Computed values

crystal; symmetry; system; method; remark; result
Co5Mn3Pd2; No. 156; -; PET-OMat-S (machine-learned potential); -; atomic volume 11.7 Å^3/atom
CdSc2SnO6; R3; -; DFT (PBEsol); -; "lowest Γ-point phonon frequency excluding acoustic modes (imaginary reported as negative) 104.7 cm^-1; ⟨ε∞⟩ 4.789; direction-averaged n(0) 2.188; refractive index difference ne − no -0.066"
F6HgMo; No. 225; -; PET-MAD-S 1.6 (machine-learned potential); doubtful: it includes the strain energy of another functional's geometry; E_form -2.29 eV/atom
CaF6Mn; No. 149; -; PBEsol+U; -; atomic volume 13.0 Å^3/atom
AgInTe2; P21; -; HLE17; -; "hole effective mass (harmonic mean over directions) 0.292 m₀; median ħω of optical transitions 3.428 eV"
Be3Cd2Te5; No. 119; -; r2SCAN meta-GGA; -; E_form -0.45 eV/atom
CuF6Y; No. 148; -; rSCAN; -; net magnetic moment μ 0.25 μB/atom
Au2Cu9Ni3Pt; No. 8; -; EAM (force field); -; "modulus of rigidity (Hill average) 33.04 GPa; E_Hill 91.32 GPa; VRH Poisson's ratio 0.382; polycrystalline longitudinal sound velocity 3.855 km s⁻¹; polycrystalline transverse sound velocity 1.683 km s⁻¹; elastic Debye temperature θD 242.6 K"
Ni2S3; No. 148; -; MACE-MPA-0 (machine-learned potential); -; "modulus of rigidity (Hill average) 32.26 GPa; E_Hill 85.61 GPa; C11 150.4 GPa; C12 68.42 GPa; C13 54.35 GPa; C33 103.8 GPa"
Pt3S3Se2Te; No. 8; under biaxial strain of -1.6% in the (001) plane; r2SCAN meta-GGA; -; density of states N(E) averaged over approximately EF ± 0.2 eV 0.166 states/eV per atom
CdO10V4; No. 38; [001] axis strained uniaxially by +0.75%; HSE12; -; net magnetic moment μ 0.13 μB/atom
Zn4Cu3; I4/mmm; -; PET-MAD-S 1.6 (machine-learned potential); -; atomic volume 12.7 Å^3/atom
Ag3AsO3; No. 161; under biaxial strain of +0.75% in the (0001) plane; HSE06 hybrid DFT; -; calculated bandgap energy 2.91 eV
HfZr3Ti3Tl; P3m1; -; PET-OMAD-S (machine-learned potential); -; atomic volume 20.0 Å^3/atom
CoF5Lu; No. 15; -; HSE06 hybrid DFT; -; largest local spin magnetic moment μ_spin 2.788 μB
Ag2HgS3SiTe; No. 8; -; PET-OMAD-S (machine-learned potential); -; atomic volume 23.4 Å^3/atom